Computed values

Q: What does HSE06 on r2SCAN geometries give for an In atom (with a share of the trapped electrons; neighbours O at 2.12, 2.18, 2.26 and 2.31 Å; nearest metal In at 2.84 Å; 2.08 Å from the defect) at an O vacancy (charge 0; the missing O was bonded to 2 In, 1 Ga and 1 Zn; nearest metals In at 2.0 Å, In at 2.1 Å, Ga at 2.4 Å, Zn at 2.4 Å and In at 3.2 Å) in amorphous InGaZnO4 (remark: such values missed their lab check, which had only other elements; a learned potential made the glass)?
A: The ¹¹⁵In quadrupolar coupling constant C_Q is -318 MHz and the EFG asymmetry parameter η is 0.81.

Task: estimate the HSE06 on r2SCAN geometries result for an In atom (bonded to 6 O; 3.84 Å from the defect) at an O vacancy (charge 0; the missing O was bonded to 3 In and 1 Ga; nearest metals In at 1.7 Å, Ga at 1.7 Å, In at 2.6 Å, In at 2.8 Å and In at 3.5 Å) in amorphous multicomponent oxide with In, Ga and Zn cations in a mole ratio of 3:1:1 (remark: such values missed their lab check, which had only other elements; a learned potential made the glass).
Answer: ¹¹⁵In quadrupolar coupling constant C_Q -190 MHz

Q: What does LAK on r2SCAN geometries give for an In atom (bonded to 6 O at 2.11 to 2.23 Å) in amorphous multicomponent oxide with In, Ga and Zn cations in a mole ratio of 3:2:1 (non-defective cell, melt-quench realization 2) (remark: such values missed their lab check, which had only other elements; a learned potential made the glass)?
A: The ¹¹⁵In quadrupolar coupling constant C_Q is -119 MHz.

Task: estimate the HSE06 on r2SCAN geometries result for an In atom (bonded to 5 O; 3.48 Å from the defect) at an O vacancy holding one H (charge +1; as H on metal; the missing O was bonded to 4 In; nearest metals In at 2.0 Å, In at 2.3 Å, In at 2.6 Å, In at 2.6 Å and In at 3.5 Å) in amorphous multicomponent oxide with In, Ga and Zn cations in a mole ratio of 4:1:1 (remark: such values missed their lab check, which had only other elements; a learned potential made the glass).
Answer: ¹¹⁵In quadrupolar coupling constant C_Q 351 MHz

Q: What does r2SCAN meta-GGA give for an In atom (bonded to 5 O at 2.02 to 2.20 Å) in amorphous multicomponent oxide with In, Ga and Zn cations in a mole ratio of 2:2:1 (non-defective cell, melt-quench realization 6) (remark: such values missed their lab check, which had only other elements; a learned potential made the glass)?
A: The ¹¹⁵In quadrupolar coupling constant C_Q is 128 MHz and the EFG asymmetry parameter η is 0.43.

Task: estimate the HSE06 on r2SCAN geometries result for an In atom (with a share of the trapped electrons; neighbours O at 2.21, 2.28 and 2.37 Å; nearest metal Zn at 3.04 Å; 4.13 Å from the defect) at interstitial H (charge -1; as a hydroxyl; nearest metals Ga at 2.4 Å, Zn at 2.6 Å, In at 3.0 Å, Ga at 3.1 Å and Zn at 3.3 Å) in amorphous In-Ga-Zn oxide (In:Ga:Zn = 1:3:2) (remark: such values missed their lab check, which had only other elements; a learned potential made the glass; metals trap two of the electrons, and in HSE06 such forms are almost never as stable as charge +1; includes a lasting rearrangement of the glass).
Answer: ¹¹⁵In quadrupolar coupling constant C_Q -314 MHz and EFG asymmetry parameter η 0.63

Task: estimate the LAK on r2SCAN geometries result for an In atom (bonded to 6 O at 2.14 to 2.39 Å) in amorphous multicomponent oxide with In, Ga and Zn cations in a mole ratio of 3:1:2 (non-defective cell, melt-quench realization 6) (remark: such values missed their lab check, which had only other elements; a learned potential made the glass).
Answer: ¹¹⁵In quadrupolar coupling constant C_Q 177 MHz

Q: What does LAK on r2SCAN geometries give for an In atom (bonded to 6 O; 2.88 Å from the defect) at an O vacancy holding two H (charge 0; as two H on metals; the missing O was bonded to 2 In and 2 Ga; nearest metals Ga at 2.1 Å, In at 2.1 Å, Ga at 2.2 Å, In at 2.5 Å and Ga at 3.3 Å) in amorphous indium gallium oxide with an atomic In:Ga ratio of 3:1 (remark: such values missed their lab check, which had only other elements; a learned potential made the glass; the sign means little, as η is near 1)?
A: The ¹¹⁵In quadrupolar coupling constant C_Q is -151 MHz.